First-principles data

the gas-phase reaction PbF4 → PbF3 + F was studied in a collision-limit estimate on ωB97M(2)//PBE0-D3(BJ) (remark: not checked against measurements), where its log10 of an upper bound on the high-pressure rate constant in s⁻¹ (200 °C) equals -16.5, its log10 of an upper bound on the high-pressure rate constant in s⁻¹ (300 °C) equals -10.5 and its log10 of an upper bound on the high-pressure rate constant in s⁻¹ (400 °C) equals -6.3.

Within DD-PBE0 on HSE06 geometries, the V_Si–V_N pair in β-silicon nitride (charge +1, spin 1, on the N site with 3 Si at a mean 1.73 Å, about C1 symmetry, nucleus: N with 2 Si at 1.64 Å, 3.09 Å from the atom with the most spin) is found to have an isotropic ¹⁴N hyperfine coupling a of 12.2 MHz, an axial ¹⁴N hyperfine coupling b (A∥ = a + 2b) of 2.41 MHz, a quadrupole coupling eQVzz/h of ¹⁴N of -1.02 MHz and a net spin on the atom (in its Voronoi cell) of 0.118 electrons.

A Ga atom (neighbours O at 1.81, 1.86, 1.89, 2.06 and 2.13 Å; nearest metal Ga at 2.78 Å; 2.4 Å from the defect) at interstitial H (charge +1; as a hydroxyl; nearest metals Ga at 2.4 Å, Ga at 2.4 Å, Ga at 2.9 Å, Ga at 3.1 Å and Ga at 3.7 Å) in amorphous Ga-Zn oxide (Ga:Zn = 1:1) was studied in r²SCAN (remark: such values missed their lab check; a learned potential made the glass), where its quadrupole coupling C_Q of ⁷¹Ga equals 20.7 MHz and its field-gradient asymmetry η equals 0.25.

the aqueous cleavage of the Si-O bond of Si(OH)2(O⁻)-OSiH3 (a cluster model of SiO2 in an alkali) by OH⁻ (3 further explicit waters, etchant at 1 mol/L, associative path) was studied in r2SCAN-D4/SMD//B3LYP-D4 (remark: this method missed its lab check; continuum solvation is poor at so high a charge), where its Gibbs energy of the reactant complex relative to the separated reactants (25 °C) equals -8.1 kJ/mol, its Gibbs energy of the first transition state relative to the separated reactants (Si-O forms, 25 °C) equals 47.8 kJ/mol, its Gibbs energy of the intermediate relative to the separated reactants (adduct, 25 °C) equals 33.1 kJ/mol, its Gibbs energy of the second transition state relative to the separated reactants (Si-O breaks, 25 °C) equals 35.9 kJ/mol and its Gibbs energy of the product complex relative to the separated reactants (25 °C) equals -18.5 kJ/mol.

MoOBr2 adsorbed on Si-terminated Mo3Si(110) was studied in rev-vdW-DF2 (remark: this method missed its lab check on binding energies), where its harmonic free energy of adsorption at 10 Pa (200 °C) equals -2.69 eV, its harmonic free energy of adsorption at 10 Pa (300 °C) equals -2.38 eV and its harmonic free energy of adsorption at 10 Pa (400 °C) equals -2.08 eV.

SiCl(CH₃)₂(ads) → Si(CH₃)₂(ads) + Cl(ads) on the W(110) surface was studied in harmonic transition-state theory on r2SCAN+rVV10//rev-vdW-DF2 (remark: the same calculation in rev-vdW-DF2 missed its lab check on barriers), where its log10 of the forward rate constant in s⁻¹ (200 °C) equals 12.2, its log10 of the forward rate constant in s⁻¹ (300 °C) equals 12.2, its log10 of the forward rate constant in s⁻¹ (400 °C) equals 12.3 and its log10 of the backward rate constant in s⁻¹ (300 °C, per site at unit coverages) equals 4.5.

Within HSE06 ΔSCF on r2SCAN geometries, the V_O–Ga_Al pair in sapphire (alumina) (charge 0, atom: Ga with 4 O at 1.96 to 2.23 Å, part of the defect) (remark: such values missed their lab check, which had only other elements) is found to have a core-level Ga 2p binding-energy shift (relative to Ga on Al's site at charge 0) of -0.45 eV.

the initially bare bixbyite Y₂O₃(111) surface at an adsorbed HF coverage of 1.5 nm⁻² (simulation cell with a 1.94 nm² cross-section parallel to the surface) was studied in r2SCAN+rVV10 (remark: from a provisional projection), where its mean H-O ICOHP (added H bonded to 1 O) equals -9.36 eV and its mean H-O bond order ICOBI (added H bonded to 1 O) equals 0.82.

polar o-HfO₂ (010) (bulk Pmn2_1, free-standing slab, 6 cation layers) (bare slab, Miller indices for a 3.4 × 5.1 × 3.8 Å cell) was studied in r2SCAN+rVV10 (remark: not checked against measurements), where its spacing between cation layers 1 and 2 (counted from the surface, mean of both faces) equals 2.461 Å, its spacing between cation layers 2 and 3 (counted from the surface, mean of both faces) equals 2.704 Å and its spacing between cation layers 3 and 4 (counted from the surface, mean of both faces) equals 2.445 Å.

C substituting for Dy in dysprosium sesquioxide in Ia$\bar{3}$ (Wyckoff position 24d, coordinated by 6 O at an average distance of 2.28 Å) was studied in r2SCAN with HSE06 band edges (remark: this method missed its lab check), where its highest stable charge equals 1 e and its lowest stable charge equals -3 e.

Within scalar-relativistic MP2, a free pair of neutral carbon and germanium atoms (lowest-energy electronic solution found, head-on encounter, energy as E_CM) (remark: not checked against measurements) is found to have a distance of closest approach (at 1000 eV) of 0.3656 Å and a distance of closest approach (at 3000 eV) of 0.2228 Å.

the reaction Ta(N(CH3)2)2(NH3)* → Ta(N(CH3)2)(NH3)* + N(CH3)2* on N-terminated ε-TaN(10-11) was studied in harmonic transition-state theory on r2SCAN+rVV10//rev-vdW-DF2 (remark: the same calculation in rev-vdW-DF2 missed its lab check on barriers; close to its periodic image, so may depend on the cell's size), where its log10 of the forward rate constant in s⁻¹ (200 °C) equals 4.3, its log10 of the forward rate constant in s⁻¹ (300 °C) equals 5.9, its log10 of the forward rate constant in s⁻¹ (400 °C) equals 7.1 and its log10 of the backward rate constant in s⁻¹ (300 °C, per site at unit coverages) equals 3.5.

Ti(N(CH3)2)2Cl adsorbed on Si-terminated C54-TiSi2(111) was studied in optB88-vdW//rev-vdW-DF2 (remark: the same calculation in rev-vdW-DF2 missed its lab check; some starts fell apart, so it may be short-lived), where its formation energy (against Ti(s), CH4(g), NH3(g), HCl(g) and H2(g)) equals -0.48 eV.

Within rev-vdW-DF2, cyclo[C(CHCH3)CHCHCHCHCH] adsorbed on Mo(321) (remark: this method missed its lab check) is found to have a formation energy (against CH4(g) and H2(g)) of 4.71 eV.

one Y atom on a free-standing 1H-MoTe₂ monolayer with a top-bottom Te vacancy pair at the closest possible separation was studied in rev-vdW-DF2 on r2SCAN+rVV10 geometries (remark: not checked against measurements; a trap on the path costs more to leave; leaving the opening costs more), where its barrier to pass through the sheet from where it lands equals 0.93 eV.

aqueous-phase Si–N bond cleavage by H2O in the silicon nitride model cluster Si(NH₂)₂(OH)-N(SiH₃)₂ (3 additional explicit water molecules, pure water, associative mechanism) was studied in DLPNO-CCSD(T)/CBS//B3LYP-D4 plus ωB97M-V/SMD solvation (remark: this method missed its lab check), where its Gibbs energy of the reactant complex relative to the separated reactants (25 °C) equals 16.2 kJ/mol, its Gibbs energy of the first transition state relative to the separated reactants (Si-O forms and 2 H transfers, 25 °C) equals 71.2 kJ/mol, its Gibbs energy of the intermediate relative to the separated reactants (adduct, 25 °C) equals 10.7 kJ/mol, its Gibbs energy of the second transition state relative to the separated reactants (Si-N breaks and 2 H transfers, 25 °C) equals 67.4 kJ/mol and its Gibbs energy of the product complex relative to the separated reactants (25 °C) equals -36.0 kJ/mol.